Fe11Co7Al2 (P-4m2)
functional: r2SCAN meta-GGA
E_form: -0.21 eV per atom

cubic LiF (100) deposited on tetragonal AgAuF4 (100)
functional: r2SCAN+rVV10
separation work: 0.439 J/m2
closest atomic contact across the interface: 2.04 Å
interface dipole Δ: -0.606 eV

PbMg2O4 (Imma), partner: Ag(111), face: (0 0 1)
functional: r2SCAN+rVV10
Wad on Ag(111) (r²SCAN+rVV10): 1.11 J/m2
adhesion-to-cohesion ratio for contact with silver (111) at the r²SCAN-rVV10 level: 0.47

tetragonal CuInTe2 (103) deposited on trigonal MgO2H2 (0001)
functional: r2SCAN+rVV10
separation work: 0.170 J/m2
closest atomic contact across the interface: 2.74 Å
interface dipole Δ: 0.277 eV